Calculated properties

| crystal | symmetry | case | functional | remark | result |
|---|---|---|---|---|---|
| KInS(001) surface | Cmcm | 15.0 Å thick film | DFT-r2SCAN | - | ionization potential 3.73 eV |
| LiTaO2(11-20) surface | P63/mmc | 7.2 Å thick film | DFT-r2SCAN | - | ionization potential 3.11 eV |
| BaAg2Sb2 | Cmme | calcium dopant on a barium site, 1 out of 6 | r2SCAN+SOC | doubtful: it includes the strain energy of another functional's geometry | ΔE_sub 1.05 eV |
| NaLiBe2As2 | P-3m1 | (11-20) surface, 7.6 Å film | DFT-r2SCAN | - | calculated band gap 1.68 eV |
| Zr4RuRh(101) surface | P4/mmm | 15.6 Å thick film | OFR2 | doubtful: it includes the strain energy of another functional's geometry | γ_surf 2.04 J m-2 |
| LaCuO3(010) surface | Pbcm | 6.3 Å thick film | SevenNet-0 (machine-learned potential) | - | γ_surf 0.83 J m-2 |
| KAg2VO4 | I-42m | - | DFT (LDA) | - | harmonic mean of the directional hole effective masses 1.144 m₀ |
| LaAuZnAs2 | P3m1 | - | MACE-MPA-0 (machine-learned potential) | without LO-TO splitting | maximum zone-center phonon frequency (no LO-TO splitting) 177 1/cm |
| BaAgCrTe3(010) surface | P21/m | 8.5 Å thick film | WC | doubtful: it includes the strain energy of another functional's geometry | γ_surf 0.62 J m-2 |
| HfTiNiSi2 | I-4m2 | niobium dopant on a hafnium site, 1 out of 5 | DFT-r2SCAN | - | ΔE_sub 0.84 eV |
| NbW6Mo5(001) surface | Immm | 6.7 Å thick film | BEEF-vdW | - | workfunction 4.94 eV |
| B2 BeTi | - | copper dopant on a titanium site, 1 out of 32 | DFT-r2SCAN | - | a-axis length 2.922 Å; average distance from the dopant site to its 8 nearest neighbors 2.431 Å; change in average atomic volume -0.542 % |
| IrCo3Si2 | Pmc21 | - | DFT-r2SCAN | - | average DOS within approximately ±0.4 eV of the Fermi level 0.587 states/eV per atom; spin polarization near EF -38.55 %; maximum local spin moment 1.399 μ_B |
| MgHf2S4 | C2/m | (001) surface, 16.4 Å film | DFT-PBEsol | - | γ_surf 1.69 J m-2 |
| In2GeSTe2(100) surface | I4mm | 8.4 Å thick film | DFT-r2SCAN | - | γ_surf 0.10 J m-2 |
| Y3GaSe2(010) surface | Immm | 5.7 Å thick film | HSEsol | doubtful | workfunction 3.29 eV |
| Ta3InB2 | P63/mmc | neutral Ta vacancy (6-fold site), 36-atom cell, from the pure elements | AM05 | doubtful: it includes the strain energy of another functional's geometry | defect formation energy 8.29 eV |
| HfZrV4 | F-43m | neutral vacancy on the zirconium sublattice, supercell size: 24 atoms | DFT-r2SCAN | - | average nearest-neighbor outward relaxation at the defect site 0.111 Å; greatest distance moved by any host atom 0.191 Å |
| Sn4SeS4 | I4/m | - | revTPSS | - | average DOS within approximately ±0.4 eV of the Fermi level 0.398 states/eV per atom |
| TaMo3Se8 | P-6m2 | Te substituting for Se (site 4 of 4), 1 in 24 | DFT (LDA) | - | average DOS within approximately ±0.4 eV of the Fermi level 0.224 states/eV per atom |
| TaRh | P4/mmm | - | DFT-PBEsol | - | Debye temperature from elastic wave velocities 332.4 K |
| Sn2Ge2BSi7 | Cm | far configuration | r2SCAN+SOC | doubtful: it includes the strain energy of another functional's geometry | pair interaction energy E_int (negative values indicate attraction) -0.175 eV |
| Cd3SeTe2 | Cm | bismuth dopant on a tellurium site (site 3 of 4), 1 out of 12 | r2SCAN+D3(BJ)-ATM | doubtful | ΔE_sub 2.18 eV |
| Zr2S3Se | Pmn21 | - | mBEEF | - | harmonic mean of the directional hole effective masses 0.393 m₀ |